DFT results

V₂MnB₂ [Immm]
functional: r2SCAN
EFG V_zz (V): -1.21 ×10²¹ V/m²
asymmetry parameter of the electric field gradient at V: 0.87
V quadrupolar coupling constant C_Q (absolute value): 1.52 MHz
frequency of the uppermost V NQR line: 0.299 MHz
EFG V_zz (Mn): -1.39 ×10²¹ V/m²
asymmetry parameter of the electric field gradient at Mn: 0.35

Na₂LiSbCl₆ [R3]
functional: r2SCAN+rVV10
EFG V_zz (Li): 0.013 ×10²¹ V/m²
asymmetry parameter of the electric field gradient at Li: 0.00
Li quadrupolar coupling constant C_Q (absolute value): 0.013 MHz
frequency of the uppermost Li NQR line: 0.006 MHz
EFG V_zz (Sb): -0.074 ×10²¹ V/m²
asymmetry parameter of the electric field gradient at Sb: 0.00

Ti₂FeCo [P4/mmm]
functional: r2SCAN
EFG V_zz (Ti): 0.00 ×10²¹ V/m²
EFG V_zz (Fe): 0.55 ×10²¹ V/m²
asymmetry parameter of the electric field gradient at Fe: 0.00
EFG V_zz (Co): -0.56 ×10²¹ V/m²
asymmetry parameter of the electric field gradient at Co: 0.00
Co quadrupolar coupling constant C_Q (absolute value): 5.67 MHz

rhombohedral SrUO₄
functional: r2SCAN
EFG V_zz (Sr): -2.35 ×10²¹ V/m²
asymmetry parameter of the electric field gradient at Sr: 0.00
Sr quadrupolar coupling constant C_Q (absolute value): 17.3 MHz
frequency of the uppermost Sr NQR line: 2.89 MHz
EFG V_zz (U): 20.1 ×10²¹ V/m²
asymmetry parameter of the electric field gradient at U: 0.00

K₅Hf₂F₁₃ [C2/m]
functional: r2SCAN
EFG V_zz (Hf): -11.5 ×10²¹ V/m²
asymmetry parameter of the electric field gradient at Hf: 1
Hf quadrupolar coupling constant C_Q (absolute value): 940 MHz
frequency of the uppermost Hf NQR line: 180 MHz

YNiBC [P4/nmm]
functional: r2SCAN
EFG V_zz (Y): 4.27 ×10²¹ V/m²
asymmetry parameter of the electric field gradient at Y: 0.00
EFG V_zz (Ni): 3.23 ×10²¹ V/m²
asymmetry parameter of the electric field gradient at Ni: 0.00
Ni quadrupolar coupling constant C_Q (absolute value): 12.7 MHz
frequency of the uppermost Ni NQR line: 6.33 MHz

Y₂MgSi₂ [P4/mbm]
functional: r2SCAN
EFG V_zz (Si): -2.67 ×10²¹ V/m²
asymmetry parameter of the electric field gradient at Si: 0.80

Mg4PtAu [P4/mmm]
functional: r2SCAN
EFG V_zz (Mg): -0.50 ×10²¹ V/m²
asymmetry parameter of the electric field gradient at Mg: 0.70
Mg quadrupolar coupling constant C_Q (absolute value): 2.41 MHz
frequency of the uppermost Mg NQR line: 0.669 MHz